Simulation summary

Crystal  Case  Theory  Remark  Result
a free-standing (111) film of 5 cation layers cut from rhombohedral (R3) HfO2  indexed on a 5.1 × 5.1 × 5.1 Å cell, with 1 HF taken up on each face per 44 Å² cell, faces named by its polarization as cut  r²SCAN+rVV10  not checked against measurements; the film left that phase as it relaxed, and what it became depends on the search  layer-resolved ECoN, cation layer 1 from the positive (P+) polar surface 6.0; layer-resolved ECoN, cation layer 2 from the positive (P+) polar surface 6.8; layer-resolved ECoN, cation layer 3 from the positive (P+) polar surface 6.9; layer-resolved ECoN, cation layer 4 from the positive (P+) polar surface 6.8; layer-resolved ECoN, cation layer 5 from the positive (P+) polar surface 6.0
a free-standing (-111) film of 6 cation layers cut from monoclinic (P21/c) Hf0.5Zr0.5O2  Hf and Zr in alternate planes, with 2 H2O taken up on each face per 44 Å² cell  r²SCAN+rVV10  not checked against measurements; sensitive to the arrangement of H  cation layer 1 effective coordination number (layers numbered from the higher-vacuum-level side) 6.5; cation layer 2 effective coordination number (layers numbered from the higher-vacuum-level side) 6.8; cation layer 3 effective coordination number (layers numbered from the higher-vacuum-level side) 6.7; cation layer 4 effective coordination number (layers numbered from the higher-vacuum-level side) 6.7; cation layer 5 effective coordination number (layers numbered from the higher-vacuum-level side) 6.8; cation layer 6 effective coordination number (layers numbered from the higher-vacuum-level side) 6.5